Formula	Symmetry	System	Method	Remark	Result
Sc5Co	C2/m	+0.5% biaxial strain in the (001) plane	vdW-DF	-	DOS near E$_F$ (about ±0.2 eV) 1.354 states/eV per atom
PtMoTe$_4$	C2/m	-	r²SCAN+rVV10	-	DOS near E$_F$ (about ±0.2 eV) 0.448 states/eV per atom
BaLuCuFeO5	P4mm	-	PBEsol+SOC	not the ground state	DOS near E$_F$ (about ±0.2 eV) 0.203 states/eV per atom; highest spin magnetic moment among all atomic sites 3.632 Bohr magnetons; largest orbital moment magnitude on any atom 0.026 Bohr magnetons
MoCo$_2$NiSi$_5$	Cm	-	DFT (PBEsol)	-	DOS near E$_F$ (about ±0.2 eV) 0.158 states/eV per atom
Nb4AlC2	R-3m	-	DFT (r2SCAN)	-	DOS near E$_F$ (about ±0.2 eV) 0.476 states/eV per atom
RhAg$_3$Cu$_4$	P2/m	(001) plane strained biaxially by +2.4%, remaining dimensions unchanged	hybrid DFT (HSE06)	-	DOS near E$_F$ (about ±0.2 eV) 0.370 states/eV per atom
Cu5Sn	R32	+1.5% shear strain between [1-100] and [0001]	DFT (PBEsol)	-	DOS near E$_F$ (about ±0.2 eV) 0.280 states/eV per atom; energy relative to the unstrained structure 0.465 meV atom⁻¹; shear stress component 0.776 GPa
LaMnP2	R-3m	on the lattice of LaTiP2	DFT (PBEsol)	-	DOS near E$_F$ (about ±0.2 eV) 0.425 states/eV per atom; Fermi-surface average of v$_F$ 2.302 10⁵ m/s; spin polarisation near the Fermi level -76.41 %; highest spin magnetic moment among all atomic sites 2.389 Bohr magnetons
Cu$_3$AsTe$_4$	I$\bar{4}$2m	[110]–[001] shear strain: +4.5%	BEEF-vdW	-	DOS near E$_F$ (about ±0.2 eV) 0.393 states/eV per atom
Sr$_2$Ir	C2/m	-	DFT (PBEsol)	-	DOS near E$_F$ (about ±0.2 eV) 0.561 states/eV per atom; total-energy difference E − E_Fm$\bar{3}$m -73.49 meV atom⁻¹; Hill shear modulus 14.99 GPa; E$_{VRH}$ 38.86 GPa; ν (Hill average) 0.296; v$_L$ (polycrystal) 2.780 km s⁻¹
CsCl-type VRu	-	initialized in the P4/mmm phase	MS2	-	DOS near E$_F$ (about ±0.2 eV) 1.560 states/eV per atom; Fermi-surface average of v$_F$ 3.229 10⁵ m/s
HfNbGaC	Pm	at the lattice parameters of TaNbGaC	DFT (LDA)	-	DOS near E$_F$ (about ±0.2 eV) 0.369 states/eV per atom
InPd$_6$Te	P4/mmm	-1% strain applied along the [110] axis	DFT (PBEsol)	-	DOS near E$_F$ (about ±0.2 eV) 0.544 states/eV per atom; energy relative to the unstrained structure 0.796 meV atom⁻¹; uniaxial stress (tension positive) -1.532 GPa
Fe3CoPdIr	P3m1	-	HISS	-	DOS near E$_F$ (about ±0.2 eV) 0.275 states/eV per atom; spin polarisation near the Fermi level -30.56 %; highest spin magnetic moment among all atomic sites 3.478 Bohr magnetons
PtTi$_4$Al$_5$	P4/m	-	LAK	-	DOS near E$_F$ (about ±0.2 eV) 0.514 states/eV per atom
Hf$_3$Fe$_4$In	R$\bar{3}$m	-	r²SCAN+rVV10	-	DOS near E$_F$ (about ±0.2 eV) 0.843 states/eV per atom